[DFT (r2SCAN)] Pd2ZrSn (P63/mmc): L* value = 74, color coordinate a* = -3, colour coordinate b* = -6, chroma in the CIE L*a*b* colour space = 6
[DFT (r2SCAN)] PdPtSb (Pnma): L* value = 76, color coordinate a* = 0.00, colour coordinate b* = 4, chroma in the CIE L*a*b* colour space = 4
[DFT (r2SCAN)] ZrNiIrZn (I-4m2): L* value = 77, color coordinate a* = 2, colour coordinate b* = 3, chroma in the CIE L*a*b* colour space = 3
[DFT (r2SCAN)] Pd4CuInP (P4/mmm): L* value = 81, color coordinate a* = -5, colour coordinate b* = 4, chroma in the CIE L*a*b* colour space = 6
[DFT (r2SCAN)] NpAs2 (P4/nmm): L* value = 76, color coordinate a* = -3, colour coordinate b* = 6, chroma in the CIE L*a*b* colour space = 6
[DFT (r2SCAN)] SrIr2In9 (P6/mmm): L* value = 83, color coordinate a* = -1, colour coordinate b* = 2, chroma in the CIE L*a*b* colour space = 2
[DFT (r2SCAN)] ScZr2Ru (P4mm): L* value = 76, color coordinate a* = 4, colour coordinate b* = -2, chroma in the CIE L*a*b* colour space = 5
[DFT (r2SCAN)] HfCu6Ga6 (Immm): L* value = 80, color coordinate a* = 2, colour coordinate b* = -1, chroma in the CIE L*a*b* colour space = 2
[DFT (r2SCAN)] EuIr4B4 (P42/n): L* value = 74, color coordinate a* = -2, colour coordinate b* = 2, chroma in the CIE L*a*b* colour space = 3
[DFT (r2SCAN)] MgCu2Au8 (C2/m): L* value = 85, color coordinate a* = 4, colour coordinate b* = 14, chroma in the CIE L*a*b* colour space = 15
[DFT (r2SCAN)] Ni5Sb2 (C2/m): L* value = 74, color coordinate a* = 4, colour coordinate b* = 8, chroma in the CIE L*a*b* colour space = 9
[DFT (r2SCAN)] Pd3ZnSb (P21/m): L* value = 77, color coordinate a* = 3, colour coordinate b* = 5, chroma in the CIE L*a*b* colour space = 5
[DFT (r2SCAN)] HfGa2 (Cmmm): L* value = 79, color coordinate a* = 1, colour coordinate b* = -1, chroma in the CIE L*a*b* colour space = 1
[r2SCAN+rVV10] BiZr2Se6 (C2/m): L* value = 68, color coordinate a* = 3, colour coordinate b* = 2, chroma in the CIE L*a*b* colour space = 4
[DFT (r2SCAN)] LaAgAl4 (C2/m): L* value = 85, color coordinate a* = -1, colour coordinate b* = 3, chroma in the CIE L*a*b* colour space = 3
[DFT (r2SCAN)] Ir (P42/mnm): L* value = 89, color coordinate a* = 0.00, colour coordinate b* = 3, chroma in the CIE L*a*b* colour space = 3